Computed values

formula; case; method; remark; molybdenum 3d5/2 electron binding energy below the Fermi level after calibration against a single experimental peak [eV]; binding energy offset of the molybdenum 3d5/2 photoemission peak from the substrate's own peak [eV]
Mo(110), with half a layer of O in threefold hollows (2×1); "surface Mo atom (bonded to 2 O and 10 Mo, and to N of the adsorbate; 1.1 Å below the adsorbate-free surface's top heavy atom; one of 2 alike) beside reacted Ta(NMe2)5 (split into C8H24N4Ta (on Mo and O) and C2H6N (on Mo)), coverage 0.89 per nm²"; PBEsol ΔSCF on r2SCAN+rVV10 geometries; "its lab check passed, but had no case like this; other products may be lower"; 228.27; 0.37